Calculated properties

Calculations on Au1 La1 (Cmcm) (at 0.5 GPa) with DFT (PBEsol) yield an electronic density of states near the Fermi level (within about 0.2 eV) of 0.720 states/eV per atom and a mean Fermi velocity ⟨vF⟩ of 4.431 10⁵ m/s.

With DFT (PBEsol), we obtain for B1 La1 N2 (P-1) (-1.5% biaxial strain in the (010) plane) a longest La bond length in the first coordination shell of 3.019 Å and an out-of-plane strain ε⊥ for the (010) orientation of 1.389 %.

With SevenNet-0 (machine-learned potential), we obtain for As2 Ba1 Cu1 Ru1 (I-4m2) a V/N of 21.6 Å³ per atom.

When Fe (Im-3m) is measured, the longitudinal speed of sound is 5960 m/s, or 5.96 km/s (298 K, Armco iron) and the transverse speed of sound is 3.23 km/s (polycrystal, 293 K). When Fe (phase not stated) is measured, the Debye temperature is 467 K (calorimetric, approximate high-temperature limit). When Fe (α, bcc, Im-3m) is measured, the Poisson's ratio is 0.28. With DFT (PBEsol), we obtain for elemental iron (Fm-3m) (remark: doubtful) an elastic constant C44 of 273.1 GPa, a ν_VRH of 0.247, a polycrystalline longitudinal elastic wave velocity vl of 7.876 km/s, a polycrystalline shear wave velocity of 4.566 km/s and a ΘD (elastic) of 700.1 K.